First-principles data

At the BEEF-vdW level, a Sc$_4$NS(010) slab [C2/m] (10.0 Å thick film) shows a work function φ of 3.28 eV. According to hybrid DFT (HSE06), a F dopant on an O site in Zr$_6$NO [P-31c] (1-in-4 replacement) has an electronic density of states near the Fermi level (within about 0.4 eV) of 0.440 states/eV per atom. According to vdW-DF3-opt2, a neutral H monovacancy in ScHCl [R-3m] (24-site supercell) has an electronic density of states near the Fermi level (within about 0.4 eV) of 0.148 states/eV per atom. At the DFT (LDA) level, a (110)-oriented surface of Ba-Cd compound Ba$_2$Cd [I4/mmm] (14.8 Å thick film) shows a work function φ of 2.73 eV. According to r2SCAN+rVV10, Si incorporated on the O sublattice (Si_O) in 2H-BaNiO₃ [#194] (1 in 18) has a calculated widest band gap in the vicinity of the Fermi level of 0.652 eV and a calculated HOMO-LUMO energy gap ΔE$_{HL}$ of 0.384 eV. According to HSEsol, the Au-Ag-In compound Au$_5$Ag$_4$In$_3$ [Cm] (remark: doubtful) has an electronic density of states near the Fermi level (within about 0.4 eV) of 0.217 states/eV per atom. According to DFT (PBEsol), the Ba-Cu-Bi compound BaCuBi [I4$_1$md] has a K$_0$ of 45 GPa. At the PET-MAD-S 1.6+D3(BJ) (machine-learned potential) level, the hafnium tin sulfide HfSnS$_4$ [Imma] shows a cell volume per atom of 22.9 Å3/atom.